At the r2SCAN+rVV10 level, a wurtzite Al₀.₆₇Sc₀.₃₃N(0001) thin-film capacitor with its top and bottom Pt(111) electrodes shorted together (8 cation planes, ordered alloy with zigzag chains of the minority cation, fcc Pt strained to the film, abrupt single-domain model, first metal plane of the top electrode replaced by Mo, polarization pointing away from the top interface) (remark: not checked against measurements) shows a bulk-averaged out-of-plane polar cation–anion offset Δz_bulk of 0.50 angstrom.
At the r2SCAN+rVV10 level, a shorted capacitor of polar (Pca21) Hf0.5Zr0.5O2 (001) between N-ended HfN(111) electrodes (8 cation planes thick, ordered alloy, rock-salt HfN strained to fit the film, abrupt single-domain model, polarization counted from cubic fluorite) (remark: not checked against measurements) shows a bulk-averaged out-of-plane polar cation–anion offset Δz_bulk of 0.29 angstrom.